DFT results

chalcopyrite AgAlSe2 (I-42d), -2% uniaxial strain along [100] by r2SCAN+D4 -> ΔE vs. the undeformed cell 1.056 meV per atom, uniaxial tensile stress (negative in compression) -0.680 GPa
rock-salt AgCl (Fm-3m), +1.6% uniaxial strain along [111], other dimensions held by DFT-PBEsol -> ΔE vs. the undeformed cell 1.020 meV per atom, uniaxial tensile stress (negative in compression) 0.992 GPa
Ir2 Pb3 Sn1 (No. 224), +4.5% [001]/[110] shear strain by GAM (remark: doubtful) -> ΔE vs. the undeformed cell 2.814 meV per atom
Mg5ZnS2Te4 (P3m1), +2.4% biaxial strain in the (0001) plane by DFT-r2SCAN -> ΔE vs. the undeformed cell 8.353 meV per atom, avg. in-plane stress (+ = tension) 1.866 GPa